Simulation summary

trigonal MgZnSe2 (P3m1), (11-20) slab, 8.3 Å slab; HSE06+D4; calculated lowest direct band-gap energy E_dir: 3.340 eV
monoclinic CdZnCl4 (C2/m), isolated sheet, number of layers: 2; LDA; calculated lowest direct band-gap energy E_dir: 3.601 eV
α-Sn, (110) slab, H-capped slab of thickness 7.0 Å; rVV10; calculated lowest direct band-gap energy E_dir: 0.637 eV; vs experiment: bulk Sn (α, Fd-3m): band gap 0.0 eV (300 K)
tetragonal CdTeMoO6 (P-421m); HSE06@PBE; calculated lowest direct band-gap energy E_dir: 4.782 eV; vs experiment: band gap 3.59 eV (tetragonal)